Calculated properties

transition-state theory on RPBE with r2SCAN+rVV10's prefactor run on single Sn atom adsorbed at an A-type, square-microfaceted step of Re(0001) (remark: the same calculation in r2SCAN+rVV10 missed its lab check on barriers; only a scale, as the barrier is under 3 kT) finished: k_hop,down per path (T = 400 °C) = 1.1e+11 s⁻¹
r2SCAN ΔSCF on r2SCAN+rVV10 geometries run on clean m-ZrO₂(1̄11), surface Zr atom (bonded to 5 O, and to F of the adsorbate; 1.0 Å below the adsorbate-free surface's top heavy atom) beside the adsorbed product of the step WF5* → WF4* + F* (earlier: WF6 dissociates at its bond to F), adsorbate coverage of 0.75 per nm² (remark: its lab check passed, but had no case like this; the product may have lower forms; less sure for a transition metal in a compound) finished: binding energy offset of the zirconium 3d5/2 photoemission peak from the substrate's own peak = 0.46 eV, initial-state contribution to the substrate-referenced zirconium 3d5/2 binding-energy shift = 0.33 eV, final-state (screening) contribution to the Zr 3d5/2 binding energy shift from the substrate line = 0.13 eV
r2SCAN+rVV10 run on Si(100)-(2×1):Br (one Br on each dimer atom) with 6.8 Br per nm² replaced by F, 1.18 nm² slab cell finished: mean net atomic charge (Bader) of added F with 1 Si neighbors = -0.87 e, d_F-Si (avg.), added F bound to 1 Si = 1.601 Å
r2SCAN ΔSCF on r2SCAN+rVV10 geometries run on α-Al₂O₃ (0001) (hydroxylated, bridging OH: 15.3 nm⁻²), C atom (bonded to H, 2 C and La; one of 15 alike) of intact adsorbed LaCp3, adsorbate coverage of 0.73 per nm² (remark: not checked against measurements; less sure, as electrons probably drifted into a level that the hole pulls down) finished: core-level C 1s binding-energy shift (relative to C bonded to H, 2 C and La in gaseous LaCp3) = -1.43 eV, final-state (screening) part of the C 1s shift (relative to C bonded to H, 2 C and La in gaseous LaCp3) = -0.72 eV
HSE06 run on O-decorated •Si≡Si_3 center in the near-interface region of an Al₂O₃/Si(001) stack, interface 1 (Al₂O₃ on the upper Si(001) face), 0.9 Å into the Si (remark: one site in one model; shallow levels aren't counted; a lower structure may be missing; the passivant also bonds to other atoms) finished: stable charge state throughout the Si band gap = -1 e
PBE0-D3(BJ)/SMD//B3LYP-D4 run on NbO(OH)₂-NHNbO(OH)₂ + OH⁻ reaction in water (Nb–N cleavage, cluster model of an oxidized Nb nitride surface), hydrolysis reaction, 3 additional explicit waters, etchant concentration 1 mol/L (remark: this method missed its lab check; includes the metal's uptake of water; the metal may hold too few waters; forms with a further bridge, which can be much lower, were left out) finished: transition-state Gibbs energy with respect to the separated reactants (Nb–N scission, 25 °C) = -69.7 kJ mol⁻¹, Gibbs free energy of the product complex relative to the separated reactants at 25 °C = -140.5 kJ mol⁻¹
HSE06 on r2SCAN geometries run on InGaZnO₄ in a low-density amorphous state at 5.24 g/cm³, O atom (bonded to 1 In and 2 Ga; 3.63 Å from the defect) at interstitial H (charge -1; as a hydroxyl; nearest metals Zn at 2.6 Å, In at 2.7 Å, Ga at 3.4 Å, Ga at 3.5 Å and Zn at 3.6 Å) (remark: such values missed their lab check; a learned potential made the glass; metals trap two of the electrons, and in HSE06 such forms are almost never as stable as charge +1; includes a lasting rearrangement of the glass) finished: ¹⁷O quadrupolar coupling constant C_Q = 4.73 MHz
a mean-field microkinetic model on optB88-vdW//rev-vdW-DF2 (worse than guessing on published processes) run on thermal ALD of Pt on Pt(111) from Pt(acac)2, then O3, then H2, doses: 10 Pa for 2 s then 100 Pa for 10 s then 100 Pa for 10 s, with 5 s purges, acac: acetylacetonate (remark: this model missed its lab check; the model has no sink for the precursor's carbon, so any that stays limits growth; no sign that the precursor is stable) finished: upper temperature limit of the ALD window (scanned from 50 to 400 °C) = 350 °C
HSE06 ΔSCF on r2SCAN+rVV10 geometries run on bare Ge(100) in the p(2×2) buckled-dimer reconstruction, C atom (in CH3; bonded to 3 H, and to Ge of the surface) of reacted Pt(MeCp)Me3 (split into C8H13Pt (on Ge) and CH3 (on Ge)), adsorbate coverage of 0.78 per nm² (remark: its lab check passed, but had no case like this; other products may be lower) finished: C 1s core ionization energy (relative to the vacuum level of the surface with no adsorbate, calibrated using one experimental peak) = 288.39 eV
LAK on r2SCAN geometries run on amorphous Ga₂O₃ (a-Ga₂O₃), O atom (bonded to 3 Ga at 1.84 to 1.97 Å) (the higher in coupling of 2 such), quenched, defect-free, sample ID 7 (remark: such values missed their lab check; a learned potential made the glass) finished: ¹⁷O quadrupolar coupling constant C_Q = 5.38 MHz
RPBE at r2SCAN's lattice run on zinc-blende InP in F-43m, P on In's site, charge 0, C3v symmetry, local vibrational mode: the highest of 6, 2-fold degenerate finished: harmonic mode frequency ω (64-site supercell, Brillouin zone sampled at one point) = 393 cm-1
HSE06 run on 4H-carborundum, silicon-site scandium adjacent to silicon-site vanadium, 4H polytype, charge -1, spin 1/2, on the quasi-cubic site of Si and the quasi-cubic site of Si, about C1 symmetry, nucleus: Sc with 4 C at 2.10 to 2.14 Å, part of the defect, 3.09 Å from the atom with the most spin (remark: transition-metal guests' couplings missed their lab check) finished: smallest-magnitude principal value of the ⁴⁵Sc hyperfine tensor = -11.0 MHz, principal ⁴⁵Sc hyperfine coupling constant (second largest in magnitude) = -12.5 MHz, principal ⁴⁵Sc hyperfine coupling constant (largest in magnitude) = -17.3 MHz, core-polarization contribution to the ⁴⁵Sc isotropic hyperfine coupling constant = 1.00 MHz
HSE06 on r2SCAN geometries run on a-InGaZnO (In:Ga:Zn = 2:1:1), O atom (bonded to 3 In; 2.81 Å from the defect) at an O vacancy holding one H (charge +1; as H on metal; the missing O was bonded to 1 In, 2 Ga and 1 Zn; nearest metals Ga at 1.8 Å, Zn at 1.8 Å, In at 2.2 Å, Ga at 2.9 Å and In at 3.7 Å) (remark: such values missed their lab check; a learned potential made the glass; the sign means little, as η is near 1) finished: ¹⁷O quadrupolar coupling constant C_Q = -2.70 MHz
harmonic transition-state theory on r2SCAN+rVV10//rev-vdW-DF2 run on reaction TaCp(CO)2* → Ta(CO)2* + (Cp)* on N-terminated ε-TaN(10-11) (remark: the same calculation in rev-vdW-DF2 missed its lab check on barriers; a much lower path may exist) finished: log10 of the reverse rate constant in s⁻¹ at 300 °C, per site at unit coverages = 2.0
r2SCAN on r2SCAN+rVV10 geometries run on free-standing (1̄11) slab of monoclinic (P21/c) Hf₀.₅Zr₀.₅O₂ with 6 cation layers, Hf and Zr in alternate planes, with 2 H2O taken up on each face, doped with 2 Gd for Hf and 1 O vacancy per 44 Å² cell, dopants in the middle layers (remark: not checked against measurements) finished: dopant solution energy (bixbyite Gd₂O₃ consumed, monoclinic HfO₂ formed) = 0.753 eV per Gd
optB88-vdW//rev-vdW-DF2 run on reaction Ti(N(CH3)2)3(Cp)* → Ti(N(CH3)2)2(Cp)* + N(CH3)2* on Si/Ti-terminated C54-TiSi2(131) (axes a < b < c) (remark: the same calculation in rev-vdW-DF2 missed its lab check; an adsorbate's ring lies on the surface, and has nearly left its metal) finished: forward barrier Ea,fwd, referenced to the adsorbed reactant = 0.95 eV
r2SCAN molecular dynamics run on hexagonal gallium(III) nitride in P6₃mc, recoiling N atom, wurtzite-type, 192-atom supercell at 0 K, recoil atom 4-fold coordinated by Ga, launched along [0.19 0.81 -1 0.17], 14° from head-on with a bonding partner, Ga atom 1.9 Å along the launch line and 0.5 Å off it (remark: not checked against measurements; from the kinematics of one head-on collision with a free atom) finished: threshold Xe ion energy for any lasting displacement damage = 56.5 eV, minimum electron kinetic energy to reach the recoil threshold for any residual lattice damage = 113 keV
binary-encounter-Bethe (BEB) theory on G0W0 levels//ωB97X-D3(BJ) run on gaseous SiCl2(NCO), name: dichloro(isocyanato)silicon (remark: not checked against measurements) finished: ⟨σ_ion v⟩ for Maxwellian electrons at kT_e = 2 eV = 2.5e-16 m³/s, ⟨σ_ion v⟩ for Maxwellian electrons at kT_e = 3 eV = 2.3e-15 m³/s, ⟨σ_ion v⟩ for Maxwellian electrons at kT_e = 5 eV = 1.6e-14 m³/s, ⟨σ_ion v⟩ for Maxwellian electrons at kT_e = 10 eV = 9e-14 m³/s
RPBE//rev-vdW-DF2 run on HCl adsorbed on Al-terminated Al3Ta(110) precovered with 9.3 C per nm², 1.4 nm² cell (remark: the same calculation in rev-vdW-DF2 missed its lab check on clean surfaces; the surface itself rearranges; an adsorbed state may be short-lived; the layer has a lower arrangement that the search missed; the search may have missed a lower arrangement of the layer; may include a further rebuilding of the surface) finished: ΔE_ads (negative for stable adsorption) = -0.04 eV, shift in adsorption energy vs. the clean surface (positive if weaker) = 0.01 eV
r2SCAN+rVV10 run on β-Si₃N₄(0001) (NH₂: 6.0 nm⁻², NH: 6.0 nm⁻²), band of the antisymmetric deformation of CH3 bonded to N (8 modes per cell) at the reacting site before the step N-Hf(NH2)(NMe2)2* + NH3 → N-Hf(NH2)2(NMe2)* + HNMe2 (earlier: Hf(NMe2)4 binds at N-H and loses NMe2 as HNMe2, then NH3 replaces the grafted group's NMe2 with NH2, releasing HNMe2), 1.5 nm² per periodic cell (remark: not checked against measurements) finished: surface-normal component of the infrared intensity per cell = 9.2 km/mol
HSE06 run on wurtzite AlN in P63mc, Ta on Al's site, charge 0, spin 1, about C3v symmetry, nucleus: N with 3 Al at 1.86 to 1.89 Å and 1 Ta at 2.04 Å, 2.04 Å from the atom with the most spin, mean of 3 alike finished: PAW-sphere p spin population of the atom = 0.013 electrons
HSE06 run on HfZrO4 in Pc, W on Hf's site next to a vacancy of O, polar orthorhombic phase, Hf and Zr in alternate (001) planes, charge 0, spin 1, on the O site with 2 Hf and 2 Zr at a mean 2.19 Å, about C1 symmetry, nucleus: Hf with 6 O at 2.01 to 2.22 Å, 3.52 Å from the atom with the most spin (remark: hardly checked against measurements for such a metal; the isotropic part lacks core polarization) finished: ¹⁷⁷Hf isotropic hyperfine parameter a_iso = -8.36 MHz, dipolar ¹⁷⁷Hf hyperfine coupling constant T (A∥ = a_iso + 2T) = -0.64 MHz
BEEF-vdW on rev-vdW-DF2 geometries run on bare TiC(100), ordered monolayer of the amine C4H11N (R-NH2 → RNH2*, R = butyl) (remark: not checked against measurements; a small difference, which magnifies errors) finished: reaction energy ΔEr per molecule inserted into the monolayer (from 3.57 to 4.29 molecules/nm², negative if downhill) = -0.6 eV, reaction energy ΔEr per molecule inserted into the monolayer (from 4.29 to 5.36 molecules/nm², negative if downhill) = -0.6 eV
PBEsol on HSE06 geometries run on gallium(III) phosphide, magnesium-magnesium pair (Mg(Ga)–Mg(Ga)), net charge -1, spin state S = 1/2, defect symmetry ~C2v (remark: probably depends on the cell's size) finished: total gallium spin population = 0.09 electrons, total magnesium spin population = 0.04 electrons, total phosphorus spin population = 0.86 electrons